Computed values

r²SCAN gives a (100)-oriented NdPtSb surface in F-43m (remark: may be polar) a γ_surf of 1.11 J/m^2.
r²SCAN gives Mg7Pt23Au4 in Cmmm a formation energy of -0.50 eV atom⁻¹.
HSE06 predicts that BiScO4 in Cmmm has a calculated band gap Eg of 1.80 eV.
r2SCAN, without spin-orbit coupling, over all directions gives hafnon (hafnium orthosilicate) an effective mass of electrons of 2.43 m_0.